First-principles data

ruthenium (0001) bearing a complete H adlayer in the fcc positions, C atom (in a molecule with no bond to the surface; bonded to H and 2 C; one of 5 alike) of intact adsorbed benzaldehyde, surface coverage 0.99 nm⁻²; PBEsol ΔSCF on r²SCAN+rVV10 geometries (remark: its lab check passed, but had no case like this; a charge-transfer final state, so the main line may lie higher); C 1s binding energy (referenced to the Fermi level, calibrated to one measured line) 284.06 eV
CH2CCHC(CH2)O on the (001) face of Al/Cu-terminated η2-CuAl in the b < c < a setting; RPBE//rev-vdW-DF2 (remark: the same calculation in rev-vdW-DF2 missed its lab check); formation energy w.r.t. CH4(g) + H2O(g) + H2(g) 6.34 eV
single Sc_Al defect 2.9 Å beneath the Al-terminated NiAl(100) surface; RPBE on rescaled rev-vdW-DF2 geometries (remark: the same calculation in rev-vdW-DF2 missed its lab check on pure metals; the clean slab may be magnetic); substitution energy of Sc for Al relative to bulk Sc and bulk Al 0.36 eV
diamond cubic silicon, substitutional Sn complexed with F in an interstitial position (Sn_Si–F_i), M_tot = 0 μ_B at q = +1, M_tot = 1 μ_B at q = 0, metastable state at q = +1; HSE06 (remark: it has rearranged away from the named sites; one charge is never the lowest (negative U); the pair isn't bound at some charges; such energies were too low in their lab check); vertical optical ionization energy, electron to the conduction band, initial charge state 0 0.29 eV; vertical photoluminescence energy for hole capture at charge 0 0.85 eV
Re (rhenium) in P6_3/mmc, No. 194, substitutional Pt (Pt_Re); r²SCAN; q_Bader(Pt) -0.88 e; magnetic moment on the Pt atom 0 μB; defect relaxation volume -0.2 Å³; shortest platinum-rhenium distance 2.74 Å
first transition state in the aqueous cleavage of the Si-O bond of Si(CH2CH2CF3)(OH)2-OSiH3 (a cluster model of a low-k film or a silane's monolayer) by HF2⁻, 3 further explicit waters, etchant at 1 mol/L, associative path; at this point: Si-F forms; B3LYP-D4/C-PCM; d(Si–O) for the bond to the leaving group 1.708 Å; magnitude of the imaginary vibrational frequency 102 cm^-1; internuclear distance of the nascent Si–F bond 2.114 Å; angle θ between the incipient bond and the bond to the leaving group (LG) 175 deg
bare Cu(111), F atom (bonded to Si; one of 2 alike) of intact adsorbed SiF2, coverage 1.14 per nm²; r²SCAN+rVV10; bonded F–Si distance 1.59 Å; z coordinate relative to the highest non-hydrogen atom of the slab without adsorbate 2.9 Å
amorphous In-Ga-Zn-O (In:Ga:Zn = 3:1:1), O atom (bonded to 3 In; 3.37 Å from the defect) at interstitial H (charge -1; as H on metal; nearest metals Zn at 1.6 Å, In at 1.9 Å, In at 2.3 Å, Zn at 3.0 Å and Zn at 3.5 Å); r²SCAN (remark: such values missed their lab check; a learned potential made the glass; usually not the lowest form at this charge); C_Q(¹⁷O) 5.93 MHz; asymmetry η_Q of the quadrupole coupling tensor 0.35